Calculated properties

r2SCAN+rVV10//rev-vdW-DF2 run on CH3 adsorbed on Ru/Si-terminated CsCl-type RuSi(110) precovered with 6.2 CO per nm², A = 0.97 nm² (remark: the same calculation in rev-vdW-DF2 missed its lab check on clean surfaces; the surface itself rearranges) finished: ΔE_ads (negative for stable adsorption) = -2.01 eV, adsorption energy penalty vs. the clean surface (positive = weaker binding) = -0.33 eV
r2SCAN+rVV10 run on β-Si3N4(0001) with 6.0 NH2 and 6.0 NH per nm², reaction N-Zr(NH2)(NMe2)2* + NH3 → N-Zr(NH2)2(NMe2)* + HNMe2 (co-reactant's ligand exchange; following N-H* + Zr(NMe2)4 → N-Zr(NMe2)3* + HNMe2 and then N-Zr(NMe2)3* + NH3 → N-Zr(NH2)(NMe2)2* + HNMe2; the grafted Zr is bonded to one NH and one NH2 of the surface), 1.50 nm² cell finished: highest occupied level of the slab relative to the vacuum level after the reaction and removal of any gaseous product = -4.35 eV, vacuum-aligned lowest empty level of the slab after reaction and purge of any gaseous product = -0.76 eV, outward dipole moment change Δμ per cell after the reaction step, relative to the surface before it, excluding any gas-phase product = 0.38 e Å
r2SCAN+rVV10 run on Ge(110), with one H on each top Ge atom, etch step (*Ge)(*GeH)Ge(OH)2 + H2O(g) + H2O(g) → (*Ge)Ge(OH)3 + *GeH2 + H2O(g) (H2O breaking the Ge-Ge chain bond, with a second H2O as the proton's relay; once the site has reacted with 1 H2O), 1.36 nm² cell (remark: this method missed its lab check on barriers; a higher saddle may lie on the way; the saddle covers only a later part of the step; the saddle covers only part of the step) finished: backward activation energy Ea,b (adsorbed products as reference) = 0.68 eV
PBEsol (partly with r2SCAN force constants) + T-matrix and Boltzmann transport run on rutile SnO2 [P4_2/mnm, #136], Fe on the Sn site, charge state -1, 5 unpaired electrons, free-carrier scattering neglected, defect concentration 1 × 10²⁰ cm⁻³, T = 300 K, RTA (remark: the same calculation in r2SCAN missed its lab check on dopants that give free carriers; the defect's scattering is probably a little low; leaves out scattering by the defect's spin or reorientation) finished: phonon frequency at 50% cumulative lattice thermal conductivity = 2.9 THz, phonon MFP at 50% thermal conductivity accumulation = 62 nm